Simulation summary

formula & case & method & density of states N(E) averaged over approximately EF ± 0.2 eV [states/eV per atom] & electron spin polarization in an energy window around EF [%] & largest atomic spin magnetic moment [μB] \\
\hline
HfTi2VO8 & (001) film, about 10 Å thick (on the ordered crystal's own axes), with S for the outermost O & r²SCAN & 0.235 & 81.46 & 1.527 \\